{"compound": "rutile GeO2", "system": "(V_O–V_Ge) defect complex, charge -1, spin 1/2, about Cs symmetry, nucleus: Ge with 6 O at 1.75 to 1.99 Å, 4.3 Å from the atom with the most spin", "method": "HSE06 hybrid DFT", "e²qQ/h of ⁷³Ge [MHz]": 25.4, "EFG asymmetry parameter η": 0.79, "Voronoi spin population of the atom [electrons]": -0.001}